Simulation summary

formula  space group  functional  theoretical band gap [eV]
barium thallium antimonide BaTl$_{4}$Sb$_{2}$  C2/m, #12  HSE06  0.00